{"compound": "HfTaN₂ (101̄0) surface", "space_group": "No. 164", "system": "10.3 Å film", "method": "PBEsol", "DOS near EF (about ±0.2 eV) [states/eV per atom]": 0.122}
{"compound": "body-centered tetragonal gallium (101) surface", "system": "9.5 Å film", "method": "OFR2", "remark": "doubtful", "DOS near EF (about ±0.2 eV) [states/eV per atom]": 0.282}
{"compound": "Mg₃Y₃AuCu₂ (101̄0) surface", "space_group": "No. 189", "system": "6.4 Å film", "method": "v2-sregTM", "DOS near EF (about ±0.2 eV) [states/eV per atom]": 1.035}
{"compound": "W₂Mo₁₃ (010) surface", "space_group": "No. 2", "system": "12.8 Å film", "method": "PBEsol", "remark": "doubtful: a label or description may not fit the structure that was computed", "DOS near EF (about ±0.2 eV) [states/eV per atom]": 0.717}
{"compound": "TiV₃ (100) surface", "space_group": "No. 129", "system": "6.0 Å film", "method": "r2SCAN+rVV10", "DOS near EF (about ±0.2 eV) [states/eV per atom]": 1.422}
{"compound": "Ti₄TaN₄", "space_group": "No. 87", "method": "r2SCAN", "DOS near EF (about ±0.2 eV) [states/eV per atom]": 0.393}
{"compound": "Mg₂Zn₃Ga₄ (110) surface", "space_group": "No. 69", "system": "4.4 Å film", "method": "HSE06", "remark": "doubtful: the cells may differ in a second way, such as a distortion that only some of them made, so their differences needn't come from the stated change", "DOS near EF (about ±0.2 eV) [states/eV per atom]": 0.216}
{"compound": "Ni8Cu3", "space_group": "C2/m", "system": "(100) surface, 3.8 Å film", "method": "HSE06", "DOS near EF (about ±0.2 eV) [states/eV per atom]": 0.255, "spin polarization near the Fermi level [%]": -18.68, "largest local spin magnetic moment μ_spin [μ_B]": 1.026}
{"compound": "ZrNiGe (112̄0) surface", "space_group": "No. 186", "system": "6.1 Å film", "method": "HSE06", "DOS near EF (about ±0.2 eV) [states/eV per atom]": 0.558}
{"compound": "ReB2-type ruthenium diboride", "space_group": "No. 194", "method": "PBEsol", "DOS near EF (about ±0.2 eV) [states/eV per atom]": 0.374}
{"compound": "CaZrIr₂Al (100) surface", "space_group": "No. 119", "system": "8.4 Å film", "method": "r2SCAN", "DOS near EF (about ±0.2 eV) [states/eV per atom]": 0.496}
{"compound": "TiVO4", "space_group": "Pmma", "system": "(100) surface, 5.7 Å film", "method": "PBEsol", "DOS near EF (about ±0.2 eV) [states/eV per atom]": 0.188, "spin polarization near the Fermi level [%]": 73.02}
{"compound": "NbS2", "space_group": "R3m", "system": "sheet, 4 layers", "method": "rVV10", "DOS near EF (about ±0.2 eV) [states/eV per atom]": 0.704}
{"compound": "SrPdSb", "system": "(112̄0) slab, about 9 Å thick (on the ordered crystal's own axes), with Bi for the outermost Sb", "method": "MS-PBEl", "remark": "doubtful", "DOS near EF (about ±0.2 eV) [states/eV per atom]": 0.659}
{"compound": "Au₂Ag₃In₂", "space_group": "No. 12", "method": "HSE06", "DOS near EF (about ±0.2 eV) [states/eV per atom]": 0.234}
{"compound": "BaZn₂Si₂ (100) surface", "space_group": "No. 139", "system": "8.9 Å film", "method": "r2SCAN", "DOS near EF (about ±0.2 eV) [states/eV per atom]": 0.198}
{"compound": "Ni3Cu2Al", "space_group": "P-3m1", "system": "(0001) surface, 12.3 Å film", "method": "HSE06", "DOS near EF (about ±0.2 eV) [states/eV per atom]": 0.364}
{"compound": "V₄Mo₃", "space_group": "No. 166", "method": "HSE06", "DOS near EF (about ±0.2 eV) [states/eV per atom]": 0.727}
{"compound": "ordered InAs₀.₆Sb₀.₄", "space_group": "No. 12", "method": "r2SCAN", "DOS near EF (about ±0.2 eV) [states/eV per atom]": 0.522}
{"compound": "Zr4Ru", "space_group": "I4/m", "system": "(110) surface, 11.0 Å film", "method": "HSEsol", "DOS near EF (about ±0.2 eV) [states/eV per atom]": 0.735}
{"compound": "Ca₃Mg₄", "space_group": "No. 139", "method": "WC", "remark": "doubtful", "DOS near EF (about ±0.2 eV) [states/eV per atom]": 0.602}
{"compound": "Ru₃PtAl₄ (112̄0) surface", "space_group": "No. 166", "system": "6.3 Å film", "method": "r2SCAN+SOC", "DOS near EF (about ±0.2 eV) [states/eV per atom]": 0.626}
{"compound": "Mg₅Zn (101̄0) surface", "space_group": "No. 155", "system": "4.6 Å film", "method": "PBEsol", "DOS near EF (about ±0.2 eV) [states/eV per atom]": 0.609}
{"compound": "Pt2Se3Te", "space_group": "Pm", "system": "sheet, 3 layers", "method": "rev-vdW-DF2", "DOS near EF (about ±0.2 eV) [states/eV per atom]": 0.234}